Calculated properties

HSE06 on r²SCAN+rVV10 geometries gives the 16-formula-unit anatase TiO2 cell containing 1 substitutional Er_Ti and 1 interstitial H_i (most stable configuration found, fully relaxed cell) (remark: the same calculation in r2SCAN+rVV10 missed its lab check; the rutile cell can't hold a distortion that may lower it; the frozen 4f shell biases this method; these methods wrongly put other TiO2 phases below rutile) a total energy referenced to the rutile polymorph of -81.4 meV per formula unit.

DFT-PBEsol gives anatase-phase TiO2 in which 1 In and 1 Sb replace Ti atoms in a cell of 16 formula units (most stable configuration found, fully relaxed cell) (remark: the same calculation in r2SCAN+rVV10 missed its lab check; the rutile cell can't hold a distortion that may lower it; these methods wrongly put other TiO2 phases below rutile) a total energy referenced to the rutile polymorph of -26.3 meV per formula unit.

HSE06 on r²SCAN+rVV10 geometries predicts that V-substituted anatase TiO2 with 4 of the Ti atoms replaced and 1 removed in every 12 formula units (most stable configuration found, fully relaxed cell) (remark: the same calculation in r2SCAN+rVV10 missed its lab check; these methods wrongly put other TiO2 phases below rutile) has a total energy referenced to the rutile polymorph of -78.9 meV per formula unit.

r²SCAN+rVV10 gives anatase-phase TiO2 in which 4 Zn and 8 Sb replace Ti atoms in a cell of 12 formula units (most stable configuration found, fully relaxed cell) (remark: this method missed its lab check; these methods wrongly put other TiO2 phases below rutile) a total energy referenced to the rutile polymorph of 392.7 meV per formula unit.

HSE06 on r²SCAN+rVV10 geometries predicts that a cell of 16 TiO2 units in the α-PbO2 structure with 1 Ti exchanged for La and 1 O for Cl (most stable configuration found, fully relaxed cell) (remark: the same calculation in r2SCAN+rVV10 missed its lab check; the rutile cell can't hold a distortion that may lower it; the α-PbO2-type cell is partly reconstructed; these methods wrongly put other TiO2 phases below rutile; the α-PbO2-type cell's phonons weren't tested) has a total energy referenced to the rutile polymorph of -15.4 meV per formula unit.